Simulation summary

Compound & System & Theory & Remark & Orders of magnitude by which uptake on Mo(110) is faster than on SiO$_2$ at 150 °C \\
\hline
clean Mo(110) vs. amorphous SiO$_2$ with 4.1 OH/nm² & initial uptake of Mo(CO)6 after the inhibitor butylamine (100 Pa; a layer with a one-molecule gap in each cell wherever it stays), precursor pressure of 10 Pa & transition-state theory on optB88-vdW//r2SCAN+rVV10 (no better than guessing on published processes) & r2SCAN+rVV10 missed its lab check on sticking probabilities; first steps on ideal surfaces, not a film's selectivity; one patch of a glass that a learned potential made; the slab has a lower form; this approach missed its lab check on selectivity & -12.7 \\